Computed values

According to HSE06, Os incorporated on the Ti sublattice (OsTi) in rutile TiO2 (charge +2, spin 1, about C2h symmetry, nucleus: Ti with 6 O at 1.90 to 2.10 Å, 3.65 Å from the atom with the most spin, mean of 2 alike) (remark: hardly checked against measurements for such a metal) has a principal value of A(⁴⁷Ti) with the smallest magnitude of -1.30 MHz, a ⁴⁷Ti hyperfine matrix eigenvalue with the second-largest absolute value of -1.31 MHz, a ⁴⁷Ti hyperfine matrix eigenvalue with the largest absolute value of -2.16 MHz and a core correction A1c to the isotropic ⁴⁷Ti HFCC of 0.23 MHz.